Calculated properties

Q: What does r2SCAN with HSE06 band edges give for O vacancy in Lu6WO12 (R-3) (site 18f at 0.03 0.22 0.4) (remark: further charges may be stable)?
A: The number of unpaired electrons per defect of charge +2 is 0.00 and the number of unpaired electrons per defect of charge +1 is 1.

Task: estimate the r2SCAN+rVV10 with HSE06 band edges result for In on Sr's site in SrIn2Se4 (Fddd) (site 16f at 0.12 0.37 0.12) (remark: further charges may be stable).
Answer: number of unpaired electrons per defect of charge +1 0.00, number of unpaired electrons per defect of charge 0 1 and number of unpaired electrons per defect of charge -1 0.00

Q: What does r2SCAN with HSE06 band edges give for Nb on W's site in WO3 (P21/c)?
A: The number of unpaired electrons per defect of charge +2 is 1, the number of unpaired electrons per defect of charge +1 is 0.00 and the number of unpaired electrons per defect of charge -1 is 0.00.

Task: estimate the r2SCAN+rVV10 with HSE06 band edges result for the point defect V_H in C14H13N5O5 (P-1, No. 2) (atomic position 2i: 0.32, 0.48, 0.48) (remark: further charges may be stable).
Answer: number of unpaired electrons per defect of charge +1 0.00 and number of unpaired electrons per defect of charge 0 1